First-principles data

| Crystal | Space group | Functional | Remark | Formation energy per atom [eV per atom] |
|---|---|---|---|---|
| Be3Hg2Te6Zn | P3m1, No. 156 | SevenNet-l3i5+D3(BJ) (machine-learned potential) | - | -0.2 |
| F2O2PY | P-4m2, No. 115 | HSE06 hybrid DFT | doubtful: it includes the strain energy of another functional's geometry | -2.3 |
| Pb3ZnSTe3 | R3m | mBEEF | - | -0.4 |
| Ge12PbSi3 | P3m1, No. 156 | HSE06 hybrid DFT | - | 0.1 |
| NiY2Zn | Fm-3m, No. 225 | r2SCAN meta-GGA | - | -0.3 |
| ReSeTe3Ti | P3m1, No. 156 | HSE06 hybrid DFT | doubtful: it includes the strain energy of another functional's geometry | -0.3 |
| Sc2GeO4 | R-3m | rVV10 | - | -2.2 |
| AuGaTe2 | I-42d, No. 122 | HSE06 hybrid DFT | - | -0.3 |
| Pd3Cu2In | P-6m2 | PET-OMat-S (machine-learned potential) | - | 0.1 |
| Ba2RuS6Sr | R-3, No. 148 | r2SCAN meta-GGA | not the ground state; doubtful | -1.4 |
| C4Nb3Ta | Pm-3m, No. 221 | GGA-PBEsol | - | -0.6 |
| NaAuP2 | Cm | GGA-PBEsol | - | -0.2 |
| Ni5Sn | Cmmm, No. 65 | GGA-PBEsol | - | -0.1 |
| Cd2HgSeTe2 | C2, No. 5 | optPBE-vdW | - | -0.3 |
| RbKAuP | Ama2 | DFT-LDA | - | -0.5 |
| MoNiSn | P63/mmc | DFT-LDA | doubtful: it includes the strain energy of another functional's geometry | 0.0 |
| Ag3Cu2In | P-6m2, No. 187 | mBEEF | doubtful: it includes the strain energy of another functional's geometry | 0.1 |
| Ga6SSe5 | P3m1, No. 156 | PET-OMAD-S+D3(BJ) (machine-learned potential) | - | -0.5 |
| Sc4InAl | P-6m2 | TM | - | -0.4 |
| LaRu2Si2Y | P4mm, No. 99 | HSE06 hybrid DFT | - | -1.0 |
| Ti2CrH2 | I4/mmm | DFT-LDA | - | -0.4 |
| CaO8Sn3Sr | Cm, No. 8 | r2SCAN+D3(BJ)-ATM | - | -2.4 |
| Ti6N | Cmmm | revTPSS | - | -0.6 |
| K3AgBr2 | I4/mmm | GGA-PBEsol | - | -1.1 |